Simulation summary

WC gives HgScOSe in C2/m a calculated band gap of 0.33 eV. WC predicts that MgZnSnO4 in Imma has a calculated band gap of 1.86 eV. TPSS predicts that BaCa3Pd in Pm-3m, No. 221 has a calculated band gap of 0.00 eV. hybrid DFT (HSE06) gives Ge3Si11 in R3m, No. 160 a calculated band gap of 1.06 eV. DD-PBE0 predicts that InGa2P3 in P3m1, No. 156 (under biaxial strain of -0.8% in the (0001) plane) has a calculated band gap of 1.55 eV. DFT (PBEsol) gives Ga2Te3 in I41md, No. 109 (under biaxial strain of +1.5% in the (001) plane) a calculated band gap of 0.95 eV. When unstrained Ga2Te3 (sphalerite, F-43m) is measured, the band gap is 1.35 eV (298 K). hybrid DFT (HSE06) gives Sr2Al2Si2P3N3 in P1, No. 1 a calculated band gap of 2.44 eV. DD-RSH-CAM gives CdS in R3m, No. 160 (under biaxial strain of +0.75% in the (0001) plane) a calculated band gap of 2.64 eV. In the lab, unstrained CdS (wurtzite, zincblende) shows a band gap of 2.42 eV (300 K, direct). PBEsol+SOC predicts that ZrWCoSi2 in I-4m2 has a calculated band gap of 0.00 eV. hybrid DFT (HSE06) gives Fe3RuPt4 in I4/mmm, No. 139 (remark: not the ground state) a calculated band gap of 0.00 eV. DD-r2SCANH predicts that In4AlSb5 in I-4 has a calculated band gap of 0.70 eV. HISS gives Zr2AlIn in I4/mmm, No. 139 a calculated band gap of 0.00 eV. r2SCANh predicts that Li5H4F in C2/m, No. 12 has a calculated band gap of 5.37 eV. M11 gives K2HgSiSe4 in I-42m (-1.2% uniaxial strain along [001]) a calculated band gap of 7.17 eV. DFT (r2SCAN) gives Ni3AgN in Pm-3m, No. 221 (under biaxial strain of +3% in the (001) plane) a calculated band gap of 0.00 eV. hybrid DFT (HSE06) predicts that Tl2Au4SbBi in Fmmm, No. 69 has a calculated band gap of 0.00 eV. hybrid DFT (HSE06) predicts that Cs2Li2Cd2Se3S in C2, No. 5 has a calculated band gap of 2.75 eV. HSE06+D3(BJ) predicts that LuHBr in R-3m has a calculated band gap of 0.00 eV. hybrid DFT (HSE06) gives chalcopyrite AgAlSe2 in I-42d (+2% uniaxial strain along [100]) a calculated band gap of 2.31 eV. Measurements on unstrained AgAlSe2 (chalcopyrite, I-42d) find a band gap of 2.55 eV. DD-r2SCANH gives Ga5P4Sb in Imm2, No. 44 a calculated band gap of 1.46 eV. hybrid DFT (HSE06) gives Pd2PtSn4 in C2/m, No. 12 a calculated band gap of 0.00 eV. hybrid DFT (HSE06) gives CaAlNbIr2 in I-4m2 a calculated band gap of 0.00 eV. hybrid DFT (HSE06) gives B5N4P in Imm2 a calculated band gap of 1.23 eV. DD-r2SCANH gives KRbAgRhF6 in F-43m, No. 216 a calculated band gap of 5.57 eV.